When C2H5 on W(110) (cell cross-section 1.14 nm^2) is calculated with rev-vdW-DF2, the work function (5.3 per nm²) is 3.18 eV, the mean Bader charge per adsorbate (5.3 per nm²) is -0.55 e, the work function (6.1 per nm²) is 3.21 eV, the mean Bader charge per adsorbate (6.1 per nm²) is -0.53 e, the work function (7.9 per nm²) is 3.23 eV and the mean Bader charge per adsorbate (7.9 per nm²) is -0.50 e.